Within PET-OMAD-S (machine-learned potential), SrAlGe [#187] (remark: without LO-TO splitting) is found to have a highest optical phonon frequency at Γ of 356 cm^-1. Ru$_5$Pt$_3$ [#12] was studied in SevenNet-0 (machine-learned potential) (remark: without LO-TO splitting), where its highest optical phonon frequency at Γ equals 230 cm^-1. Within rev-vdW-DF2, SnGeS$_2$Se$_2$ [#8] (+2% biaxial strain in the (100) plane) is found to have a computed bandgap of 0.22 eV. Within r²SCAN+D4, silver pyrosilicate [#13] (remark: doubtful: it includes the strain energy of another functional's geometry) is found to have an enthalpy of formation of -1.34 eV atom⁻¹.